Computed values

At the r2SCAN shifted to the HSE06 gap level, PbAlAtO6 (P312) shows a theoretical optical absorption onset relative to E_g of 0.29 eV, a threshold energy for direct absorption of 10 per micrometer of 2.16 eV, an α at 589 nm (direct transitions only) of 8.6 per μm and an ideal solar cell efficiency η (thickness L = 0.5 μm, direct absorption) of 23.4 %.
According to r²SCAN, Zr2Ni6Al (P-3m1) has a modulus of rigidity (G) of 45.4 GPa, a modulus of elasticity in tension of 126 GPa, a Poisson coefficient of 0.38, a ρ_calc of 7.79 g cm⁻³, a hydrostatic bulk modulus of 178 GPa and an A^U of 4.6.
According to r²SCAN, YScNi2B2C2 (P4mm) has a color coordinate L* of 75, an a* of 2, a color parameter b* of 1 and a metric chroma C*_ab of 2.
According to r²SCAN, Rb2HgF4 (I4/mmm, No. 139) has a 4p orbital population per Rb atom (occupied states) of 6.0, a mean energy of the filled rubidium 4p states measured from the valence band edge of -8.99 eV, a 5d orbital population per Hg atom (occupied states) of 9.9, a mean energy of the filled mercury 5d states measured from the valence band edge of -4.29 eV, a 2p orbital population per F atom (occupied states) of 5.8 and a mean energy of the filled fluorine 2p states measured from the valence band edge of -2.54 eV.
According to r²SCAN, FeP4 (C2221, No. 20) has a conduction-band effective mass along c of 0.45 mₑ, an a-axis electron effective mass of 0.77 mₑ and an effective electron mass in the b direction of 1.3 mₑ.
According to r²SCAN, NbInSb (Fddd, No. 70) has a nearest-neighbour Nb–Nb distance of 2.83 Å, a Nb–Sb nearest-neighbor distance of 2.92 Å and a Nb–In nearest-neighbor distance of 2.93 Å.
According to r²SCAN, LaMgPt2Zn2 (P-3m1) has an ε_2 at 3 eV excluding the intraband (Drude) term of 13 and an ε_2 at 5 eV excluding the intraband (Drude) term of 6.4.
At the r2SCAN+rVV10 level, YScTe2 (P-3m1) shows a Sc–Te nearest-neighbor distance of 2.95 Å and an Y–Te nearest-neighbor distance of 3.08 Å.
According to r2SCAN+rVV10, RbLi2SbI6 (R-3) has a η_Q(Sb) of 0.00, a magnitude of e²qQ/h at the Sb site of 5.98 MHz, a highest ν_NQR(Sb) of 1.79 MHz, an I-site V_zz of 34.1 ×10²¹ V/m², a η_Q(I) of 0.08 and a magnitude of e²qQ/h at the I site of 567 MHz.
According to r²SCAN, MgRh3In2 (P4/mmm) has an enthalpy of formation of -0.56 eV atom⁻¹.
At the r²SCAN level, Ti2Ta8Ru (C2/m, No. 12) shows an average Bader volume of Ti of 11.0 Å³, an average Bader volume of Ta of 18.4 Å³ and an average Bader volume of Ru of 21.3 Å³.
At the r2SCAN+SOC level, C13H16N4O2 (P21212, No. 18) shows a SOC-induced valence-band spin splitting of 0.00 meV and a conduction-electron spin splitting of 0.00 meV.